pristine Cu2O(111), ordered monolayer of the thiol C11H24S (R-SH → RS* + H*, R = undecyl, H* on a surface anion), 4.84 × 10¹⁴ molecules/cm², 3 per cell | rev-vdW-DF2 (remark: this kind of calculation missed its lab check; such changes were mostly too negative; a non-stoichiometric surface may be more stable; the molecules pull a cation off the surface, and may etch it) | ΔWF upon coating (vacuum-level offset, band bending not included) -1.63 eV
second intermediate in the aqueous cleavage of the Si-N bond of Si(CH2SiH3)(OH)2-NHSiH3 (a cluster model of SiCN) by water (helped by H3PO4), 3 further explicit waters, etchant at 1 mol/L, associative path; at this point: adduct | B3LYP-D4/C-PCM | internuclear distance of the scissile Si–N bond to the leaving group 2.120 Å
ordered In0.75Al0.25As [#215], Si replacing Al (Si(Al)), ordered alloy | DFT-HSE06 (remark: this method missed its lab check) | highest stable charge state 1 e | q_min (lowest stable charge state) 0.00 e
gaseous CF3O, name: trifluoromethoxy radical | ωB97M-V//ωB97X-D3(BJ) (remark: not checked against measurements) | first vertical ionization energy 13.72 eV | electron affinity (vertical) 3.48 eV | anion VDE 5.43 eV
fragmentation of surface-bound Al(N(CH3)2)3Cl into Al(N(CH3)2)2Cl and N(CH3)2 adsorbates on the (110) face of IrAl with a mixed aluminum–iridium top layer | rev-vdW-DF2 (remark: this method puts whole depositions too far uphill) | reaction energy E_rxn, non-interacting separate adsorbates -0.53 eV
a-Al2O3 (7.2 OH/nm²), C atom (in a molecule with no bond to the surface; bonded to 2 O and C) of intact adsorbed CF3COOH, areal coverage of 0.90 per square nanometer | PBEsol ΔSCF on r2SCAN+rVV10 geometries (remark: its lab check passed, but had no case like this; one small patch, and a learned potential made the glass; the surface is metastable, as it has a lower form; at best metastable, as a reacted form is lower; less sure, as electrons probably drifted into a level that the hole pulls down) | binding energy Eb of the carbon 1s level with respect to the vacuum level of the surface without adsorbates (calibrated to one measured line) 294.41 eV
clean (111) facet of Cu, reaction Ru(EtCp)2 → C14H17Ru* + H* (by C-H scission; Ru(EtCp)2 = bis(ethylcyclopentadienyl)ruthenium) at a full inhibitor layer of aniline (bound by aniline → C6H6N* + ½ H2; 5.4 per nm²), less one molecule per cell,, cell footprint 1.48 nm², gas pressure set to 10 Pa | transition-state theory on optB88-vdW//r2SCAN+rVV10 (remark: not checked against measurements; assumes that the H is carried off; with estimated vibrations) | log10 of the net rate per site in s⁻¹ at 150 °C, ignoring competing reactions -18.1 | log10 of the net rate per site in s⁻¹ at 250 °C, ignoring competing reactions -14.8 | log10 of the net rate per site in s⁻¹ at 350 °C, ignoring competing reactions -12.4
gas-phase reaction Cr(hfac)3 → Cr(hfac)2 + hfac, hfac: hexafluoroacetylacetonato | ωB97M(2)//PBE0-D3(BJ) (remark: not checked against measurements) | BDE_298 347.9 kJ/mol
CHOH(a) → COH(a) + H(a) on the Ru(10-11) facet | optB88-vdW//rev-vdW-DF2 (remark: not checked against measurements) | reaction energy E_rxn, non-interacting separate adsorbates -0.98 eV
the third transition state in the aqueous cleavage of the Ge-O bond of GeCl3-OGeH3 (a cluster model of GeO2) by HF2⁻, 3 further explicit waters, etchant at 1 mol/L, associative path; at this point: 2 H transfers | B3LYP-D4/C-PCM | internuclear distance of the scissile Ge–O bond to the leaving group 1.891 Å | modulus of the imaginary frequency ωi 603 cm⁻¹
breakdown of CHCHCHCHCH already adsorbed on Ni/Si-terminated NiSi(111) into CHCHCH* and C2H2* | RPBE//rev-vdW-DF2 (remark: not checked against measurements) | reaction energy E_rxn, non-interacting separate adsorbates -0.76 eV
tetragonal (P42/nmc) ZrO2:Al,F with Al at a cation-site fraction of 12.5% and F at an anion-site fraction of 6.25%, zero external stress, random alloy modelled by one Zr28Al4O60F4 SQS | r2SCAN+rVV10 | effective coordination number of fluorine 2.0 | mean bond length around F 2.040 Å
H-passivated Ge(110), reaction SiH2Cl2(g) + H* → SiH2Cl* + HCl(g) (exchange with a surface group; the two bonds swap partners) at a surface Ge atom, in-plane supercell area 1.36 nm² | transition-state theory on ωB97M-V//r2SCAN+rVV10 with a CCSD(T) cluster correction (remark: not checked against measurements) | log₁₀ of the rate of crossing the barrier from the gas, per free site, in s⁻¹, at p = 1 Torr and T = 300 °C -17.3 | log₁₀ of the rate of crossing the barrier from the gas, per free site, in s⁻¹, at p = 1 Torr and T = 400 °C -14.4 | log₁₀ of the rate of crossing the barrier from the gas, per free site, in s⁻¹, at p = 1 Torr and T = 500 °C -12.2 | log k (base 10, s⁻¹) referenced to the adsorbed state, T = 300 °C -8.8 | log k (base 10, s⁻¹) referenced to the adsorbed state, T = 400 °C -5.7 | log k (base 10, s⁻¹) referenced to the adsorbed state, T = 500 °C -3.3
Si(100)-(2×1), with one Cl on each dimer atom, after replacing 6.8 Cl per nm² by F, 1.18 nm² cell | rev-vdW-DF2//r2SCAN+rVV10 (remark: r2SCAN+rVV10 missed its lab check on level shifts) | change in the vacuum level from the unmodified surface, with potentials aligned deep in the slab 0.54 eV
the reaction AlBr3* → AlBr2* + Br* on Al-terminated Al3Ta(110) | optB88-vdW//rev-vdW-DF2 (remark: the same calculation in rev-vdW-DF2 missed its lab check) | activation barrier relative to the adsorbed reactant 0.37 eV | transition-state energy relative to the gas-phase reactant -2.03 eV
Cp adsorbed on Si/Ti-terminated C54-TiSi2(131) (axes a < b < c) | r2SCAN+rVV10//rev-vdW-DF2 (remark: the same calculation in rev-vdW-DF2 missed its lab check) | formation energy (reference species: CH4(g), H2(g)) 4.55 eV